Simulation summary

| Formula | System | Theory | Remark | Result |
|---|---|---|---|---|
| clean Ir(111) | band of the C-H stretch of CH3 bonded to O (the 3rd highest in wavenumber of 3 such; one mode per cell) at the reacting site before the step OMe* + H* → MeOH (earlier: MeOH dissociates at a bond to H), simulation cell of 1.0 nm² | rev-vdW-DF2 | such values missed their lab check in r2SCAN+rVV10 | harmonic wavenumber 2732 cm-1 |
| clean Ru(0001) | band of the antisymmetric stretch of H bonded to Ru and Si (mixed with the symmetric stretch of H bonded to Ru and Si; 2 modes per cell) at the reacting site before the step SiH2Cl* → SiH2* + Cl* (earlier: SiH2Cl2 dissociates at its bond to Cl), simulation cell of 1.0 nm² | r2SCAN+rVV10 | such values missed their lab check in r2SCAN+rVV10; two H had left the Si atom beforehand, which the equation doesn't show | harmonic wavenumber (intensity-weighted mean) 524 cm-1; harmonic wavenumber with D in place of H 386 cm-1 |
| otherwise hydrogen-covered silicon (110) face | band of the bend of GeH bonded to Ge and two Si (2 modes per cell) at the reacting site after the step PH3(g) → PH2* + H* (at two bonded surface atoms (bare Ge and bare Ge)), simulation cell of 1.3 nm² | rev-vdW-DF2 | the product may have lower forms | harmonic wavenumber (intensity-weighted mean) 555 cm-1 |
| B4 ZnO | Ag-Al pair ($\mathrm{Ag_{Zn}}$–$\mathrm{Al_{Zn}}$), charge 0, C1 symmetry, local vibrational mode: the 2nd highest of 8 | r²SCAN | its lab check passed, but had no case like this | harmonic wavenumber 692 cm-1 |
| NH$_{2}$/NH-terminated β-Si$_{3}$N$_{4}$(0001) (6.0 NH$_{2}$ nm⁻², 6.0 NH nm⁻²) | band of the twist of CH2 bonded to two C (mixed with the bend of NH bonded to two Si; the lower in wavenumber of 2 such; one mode per cell) at the reacting site after the step Ru(chd)(CO)3 → Ru(chd)(CO)2* + CO (chd = 1,3-cyclohexadiene), simulation cell of 1.5 nm² | r2SCAN+rVV10 | such values missed their lab check in r2SCAN+rVV10; the product may have lower forms | harmonic wavenumber 1191 cm-1 |
| bare Mo(110) | loss peak (mostly the umbrella of CH3 bonded to Mo and Si) in the infrared difference spectrum (after less before, reacting groups only, field normal to the surface, 20 cm-1 line width) of the step Cl* + SiMe3* → SiMe3Cl (earlier: SiMe3Cl dissociates at its bond to Cl), 1.1 nm² cell | r2SCAN+rVV10 | such values missed their lab check in r2SCAN+rVV10; the product may have lower forms | harmonic wavenumber 1342 cm-1 |
| α-GaN | B-vacancy pair ($\mathrm{B_{Ga}}$–$\mathrm{V_{Ga}}$), charge -1, C1 symmetry, local vibrational mode: the 3rd highest of 6 found about its light atoms, in a phonon gap | RPBE at r2SCAN's lattice | its lab check passed, but had no case like this | harmonic wavenumber 475 cm-1 |
| hydroxylated α-cristobalite SiO$_{2}$(101) (single silanols, 4.9 OH/nm²) | band of the bend of OH bonded to In (mixed with the torsion of OH bonded to Si; Si-O stretch of OH bonded to In and Si; 2 modes per cell) at the reacting site before the step In-O-H* + HfCl4 → In-O-HfCl3* + HCl (earlier: InMe3 binds at O-H and loses Me as CH4, then H2O replaces the grafted group's Me with OH, releasing CH4 (twice)), simulation cell of 1.6 nm² | rev-vdW-DF2 | such values missed their lab check in r2SCAN+rVV10 | harmonic wavenumber (intensity-weighted mean) 859 cm-1 |
| w-AlN | Si-Si pair ($\mathrm{Si_{Al}}$–$\mathrm{Si_{Al}}$), charge 0, C1 but nearly Cs symmetry, local vibrational mode: the highest of 2, mainly a stretch of N-Si | PBEsol at r2SCAN's lattice | may lie within the host's longitudinal optical band | harmonic wavenumber 893 cm-1 |
| amorphous InGaZnO$_{4}$ with a surface OH density of 6.9 nm⁻² | band of the scissor of CH2 bonded to C and Zn (one mode per cell) at the reacting site after the step O-H* + ZnEt2 → O-ZnEt* + C2H6, simulation cell of 1.2 nm² | PBEsol | such values missed their lab check in r2SCAN+rVV10; one small patch, and a learned potential made the glass; the product may have lower forms | harmonic wavenumber 1383 cm-1 |
| c-In$_{2}$O$_{3}$ | Al-N pair ($\mathrm{Al_{In}}$–$\mathrm{N_{O}}$), charge +2, C1 symmetry, local vibrational mode: the 3rd highest of 3 found about its light atoms, in a phonon gap | RPBE at r2SCAN's lattice | its lab check passed, but had no case like this | harmonic wavenumber 273 cm-1 |
| hydroxylated monoclinic HfO2(-111), with 2.3 terminal OH and 2.3 bridging OH per nm² | band of the symmetric C-H stretch of CH3 bonded to C (mixed with the symmetric C-H stretch of CH2 bonded to two C; one mode per cell) at the reacting site after the step O-H* + Si(nPr)Cl3 → O-Si(nPr)Cl2* + HCl, 1.3 nm² cell | PBEsol | such values missed their lab check in r2SCAN+rVV10; the product may have lower forms | harmonic wavenumber 2940 cm-1 |